Formula	Space group	Method	Remark	Effective mass of electrons [mₑ]
ordered Mg0.25Cd0.5Zn0.25Te	P-42m	r²SCAN	-	0.13
ordered Ba2SiSe3.5S0.5	Pm	PBEsol	doubtful	0.68
In3Al4As7	R3m	SOGGA11	-	0.30
Fr2PI4Br	I4mm	PBEsol	-	0.53
Gd3GaO6	R3	PBEsol	doubtful	7.88
CaSc2SnO6	R3	r²SCAN	-	0.59
KLiMg3O4	Cm	PBEsol	-	0.38
ordered Cs0.5Rb0.5NaS	P4mm	SG4	-	0.28
ordered Rb0.5K0.5TlBrCl	P2/m	r²SCAN+SOC	-	0.53
ordered In0.5Al0.5P0.125As0.875	R3m	PBEsol	-	0.05
Ba2GaO3Br	P4/nmm	GAM	-	0.36
IrAsTe	Pmn21	r²SCAN	doubtful: the gap is so narrow that the bands may be inverted	0.39
ordered Ba0.5Sr0.5La2MgO5	I422	r²SCAN+D3(BJ)-ATM	-	0.90
SrMgNH	R3m	r²SCAN	-	0.52
Ca2SnI6	C2/m	mTASK	-	0.76
ordered In0.5Al0.5P0.5Sb0.5	P-4m2	r²SCAN	-	0.10
ZnMn2SnO6	R3	r²SCAN	-	0.76
ordered PbSnTe1.5Se0.5	Cm	r²SCAN	-	0.14
Pb3S2Se	P-3m1	r²SCAN	doubtful	0.16
TlInSeBr6	I-4	r²SCAN	-	0.49
K3H3BrCl2I3	P1	LDA	-	0.37
Mg2SCl2	R-3m	rev-vdW-DF2	-	0.54
CsRbAl2S4	C2	PBEsol+D3(BJ)+SOC	-	0.33
BeHg4SSe4	R3m	HSE06	-	0.04
ordered Mg0.5Hg0.5S	R-3m	HLE17	-	0.29
HfPtS2Se2	C2/m	r²SCAN	-	0.41
LuHTeSe	Pm	vdW-DF-cx	-	0.51
La2SeO5	Aem2	rVV10	-	2.51
CdInAlSe4	I-4	BLYP	-	0.16
Rb2TiF4Cl2	C2/m	LDA	doubtful	7.33
ordered NaLiS0.5Se0.5	P4mm	WC	-	0.26
ordered Zn0.5Cd0.5Sb2	Pc	PBEsol+D3(BJ)	-	0.10